Computed values

Within HSE06 at r2SCAN's lattice, a nearest-neighbor Zr_Si–O_i pair in alpha-quartz silicon dioxide (P3_221) (q = -1, point group C1) is found to have an O–Si bond length at the defect of 1.788 Å.